Simulation summary

crystal & case & method & remark & segregation energy from a substitutional site in bulk Ru (negative if bound) (most stable site) [eV] \\
\hline
hcp Ru (21-31) twin boundary, Ti segregant & area per solute atom of 0.93 nm² & RPBE & the same calculation in r2SCAN missed its lab check & -0.48 \\